{"formula": "Hf0.5Zr0.5O2/SiO2 on Si(001)", "case": "O atom (bonded to 1 H at 0.98 Å, 2 Hf at 2.19 to 2.48 Å and 1 Zr at 2.32 Å; bonded to the added H; 2.1 Å into the amorphous Hf0.5Zr0.5O2 from the SiO2/Hf0.5Zr0.5O2 interface nearest the channel's lower face) at interstitial H (charge +1; 1.4 Å into the amorphous Hf0.5Zr0.5O2 from the SiO2/Hf0.5Zr0.5O2 interface nearest the channel's lower face) in a stack", "xc": "HSE06", "remark": "one small model of the interface", "intrinsic-atomic-orbital (IAO) charge of O (ground state) [e]": -0.79}